Computed values

crystal & system & functional & remark & result \\
\hline
Ge–H bond scission by OH⁻(aq) in the SiGe model cluster GeH(SiH3)(OH)–H & 1 M etchant, 3 more waters treated explicitly, associative channel & LC-ωPBE-D3(BJ)/SMD//B3LYP-D4 & this method missed its lab check; rough, as its top isn't a saddle; ωB97M-V's barriers for Ge and SiGe are far above those from measured etch rates & base-10 logarithm of the per-bond Eyring rate in s⁻¹ at 25 °C and an etchant concentration of 1 mol L⁻¹ -5.4 \\
aqueous cleavage of the Si-O bond of Si(OH)2-O in the ring Si(OH)2O(SiH2O)3 (a cluster model of SiO2) by HF with H3PO4 & reactants plus 3 explicit H2O, preformed etchant complex conc. 1 M, associative mechanism & r2SCAN-D4/SMD//B3LYP-D4 & this method missed its lab check; the change with temperature is unreliable & log₁₀(k_TST/s⁻¹) per bond (80 °C, [preassociated etchant] = 1 M) 3.5; log₁₀(k_TST/s⁻¹) per bond (160 °C, [preassociated etchant] = 1 M) 3.1 \\
aqueous cleavage of the Zn-O bond of Zn(OH)(H2O)2-OZn(OH)(H2O)2 (a cluster model of an oxide of In, Ga, Zn or Sn, such as IGZO or ITO) by NH2OH (by its O) & 3 additional explicit water molecules, 1 M etchant, pathway in which the metal first binds the incoming group & PBE0-D3(BJ)/SMD//B3LYP-D4 & this method missed its lab check; the change with temperature is unreliable; the metal has fewer neighbors than in many solids, so may react far more easily than its film; the metal may hold too few waters; ωB97M-V's barriers on metals are below measured ones; forms with a further bridge, which can be much lower, were left out & base-10 logarithm of the per-bond Eyring rate in s⁻¹ at 80 °C and an etchant concentration of 1 mol L⁻¹ 8.0 \\
aqueous cleavage of the Ge-O bond of GeH2(GeH3)-OH (a cluster model of germanium) by F⁻ & 1 M etchant, 3 more waters treated explicitly, associative channel & ωB97M-V/C-PCM//B3LYP-D4 & this method missed its lab check; the change with temperature is unreliable; rough, as its top isn't a saddle & base-10 logarithm of the per-bond Eyring rate in s⁻¹ at 80 °C and an etchant concentration of 1 mol L⁻¹ -2.4 \\
the aqueous cleavage of the Ga-O bond of Ga(OH)2(H2O)-OIn(OH)2(H2O) (a cluster model of an oxide of In, Ga, Zn or Sn, such as IGZO or ITO) by oxalic acid & 3 further explicit waters, etchant at 1 mol/L, a path on which the metal first binds the new group & PBE0-D3(BJ)/SMD//B3LYP-D4 & this method missed its lab check; the metal has fewer neighbors than in many solids, so may react far more easily than its film; the metal may hold too few waters; ωB97M-V's barriers on metals are below measured ones; forms with a further bridge, which can be much lower, were left out & base-10 logarithm of the per-bond Eyring rate in s⁻¹ at 25 °C and an etchant concentration of 1 mol L⁻¹ 3.9 \\
hydrolysis of GeH(OH)2–SiH3 (a cluster mimicking SiGe) at the Ge–Si bond promoted by NH3(aq) & 1 M etchant, 3 more waters treated explicitly, associative channel & r2SCAN-D4/SMD//B3LYP-D4 & this method missed its lab check; the change with temperature is unreliable; ωB97M-V's barriers for Ge and SiGe are far above those from measured etch rates & base-10 logarithm of the per-bond Eyring rate in s⁻¹ at 80 °C and an etchant concentration of 1 mol L⁻¹ -5.5 \\
the aqueous cleavage of the Cd-S bond of Cd(OH)(H2O)2-SH (a cluster model of CdS) by OH⁻ & 3 further explicit waters, etchant at 1 mol/L, hydrolysis & ωB97M-V/C-PCM//B3LYP-D4 & this method missed its lab check; the change with temperature is unreliable; the metal has fewer neighbors than in many solids, so may react far more easily than its film; the metal may hold too few waters; ωB97M-V's barriers on metals are below measured ones & base-10 logarithm of the per-bond Eyring rate in s⁻¹ at 80 °C and an etchant concentration of 1 mol L⁻¹ 2.8 \\
Sc–N bond cleavage in Sc(OH)2(H2O)-NHSc(OH)2(H2O) (a cluster model of ScN) by H3PO4 in aqueous solution & 3 additional explicit water molecules, 1 M etchant, pathway in which the metal first binds the incoming group & PBE0-D3(BJ)/SMD//B3LYP-D4 & this method missed its lab check; the change with temperature is unreliable; the metal has fewer neighbors than in many solids, so may react far more easily than its film; the metal may hold too few waters; ωB97M-V's barriers on metals are below measured ones; forms with a further bridge, which can be much lower, were left out & base-10 logarithm of the per-bond Eyring rate in s⁻¹ at 80 °C and an etchant concentration of 1 mol L⁻¹ 3.5; base-10 logarithm of the per-bond Eyring rate in s⁻¹ at 160 °C and an etchant concentration of 1 mol L⁻¹ 5.2 \\
the aqueous cleavage of the Sc-O bond of Sc(OH)2(H2O)-OSi(OH)3 (a cluster model of a silicate of Sc) by H3PO4 & 3 further explicit waters, etchant at 1 mol/L, a path on which the metal first binds the new group & PBE0-D3(BJ)/SMD//B3LYP-D4 & this method missed its lab check; the change with temperature is unreliable; the metal has fewer neighbors than in many solids, so may react far more easily than its film; the metal may hold too few waters; ωB97M-V's barriers on metals are below measured ones; forms with a further bridge, which can be much lower, were left out & base-10 logarithm of the per-bond Eyring rate in s⁻¹ at 80 °C and an etchant concentration of 1 mol L⁻¹ 5.7; base-10 logarithm of the per-bond Eyring rate in s⁻¹ at 160 °C and an etchant concentration of 1 mol L⁻¹ 6.9 \\
silicon nitride wet-etch step in which H2O cleaves the Si-N bond of the model cluster SiF3-NHSiH3 in aqueous solution & neat H₂O, associative path, 6 added explicit H₂O & PBE0-D3(BJ)/SMD//B3LYP-D4 & this method missed its lab check; the change with temperature is unreliable; rough, as its top isn't a saddle; ωB97M-V's Si-N barriers are far below those from measured etch rates & base-10 logarithm of the per-bond Eyring rate (s⁻¹) in neat water at 80 °C 7.9; base-10 logarithm of the per-bond Eyring rate (s⁻¹) in neat water at 160 °C 7.5 \\
the aqueous cleavage of the Si-O bond of Si(OSiH3)(OH)F-OSiH3 (a cluster model of SiO2) by water (helped by NH3) & 3 further explicit waters, etchant at 1 mol/L, associative path & PBE0-D3(BJ)/SMD//B3LYP-D4 & this method missed its lab check; the change with temperature is unreliable & base-10 logarithm of the per-bond Eyring rate in s⁻¹ at 80 °C and an etchant concentration of 1 mol L⁻¹ 4.1 \\
aqueous silicon oxynitride etch step in which water breaks the Si-O bond of the model cluster Si(NH2)(OH)2-OSiH3 with the help of H3PO4 & 1 M etchant, 3 more waters treated explicitly, associative channel & PBE0-D3(BJ)/SMD//B3LYP-D4 & this method missed its lab check; the change with temperature is unreliable; probably overstates the barrier, as another protonated group would leave first; rough, as its top isn't a saddle & base-10 logarithm of the per-bond Eyring rate in s⁻¹ at 80 °C and an etchant concentration of 1 mol L⁻¹ 4.8; base-10 logarithm of the per-bond Eyring rate in s⁻¹ at 160 °C and an etchant concentration of 1 mol L⁻¹ 5.9 \\
aqueous-phase oxidation by H2O2 of the Si-H bond in silicon modeled as a SiH(SiH3)2-H cluster & extra explicit H2O: 6, etchant: 1 mol/L, reaction type: multistep oxidation & r2SCAN-D4/SMD//B3LYP-D4 & this method missed its lab check; the change with temperature is unreliable & base-10 logarithm of the per-bond Eyring rate in s⁻¹ at 80 °C and an etchant concentration of 1 mol L⁻¹ -3.4 \\
Ge–O bond cleavage in GeH2(SiH3)-OH (a cluster model of SiGe) by HF in aqueous solution & 1 M etchant, 3 more waters treated explicitly, associative channel & LC-ωPBE-D3(BJ)/SMD//B3LYP-D4 & this method missed its lab check; the change with temperature is unreliable & base-10 logarithm of the per-bond Eyring rate in s⁻¹ at 80 °C and an etchant concentration of 1 mol L⁻¹ 2.6 \\
Si–N bond-breaking reaction between H2F3⁻ and a cluster mimicking silicon nitride (Si(NH2)(OH)2-N(SiH3)2) under aqueous conditions & 1 M etchant, 3 more waters treated explicitly, associative channel & ωB97M-V/C-PCM//B3LYP-D4 & this method missed its lab check; the change with temperature is unreliable; probably overstates the barrier, as another protonated group would leave first; ωB97M-V's Si-N barriers are far below those from measured etch rates & base-10 logarithm of the per-bond Eyring rate in s⁻¹ at 80 °C and an etchant concentration of 1 mol L⁻¹ 7.1 \\
cleavage of the Si-N bond in Si(NHSiH3)2(NH2)-NHSiH3 (Si3N4 cluster model) by aqueous HF in the presence of H3PO4 & reactants plus 3 explicit H2O, preformed etchant complex conc. 1 M, associative mechanism & LC-ωPBE-D3(BJ)/SMD//B3LYP-D4 & this method missed its lab check; the change with temperature is unreliable; ωB97M-V's Si-N barriers are far below those from measured etch rates & log₁₀(k_TST/s⁻¹) per bond (80 °C, [preassociated etchant] = 1 M) 7.3; log₁₀(k_TST/s⁻¹) per bond (160 °C, [preassociated etchant] = 1 M) 6.9 \\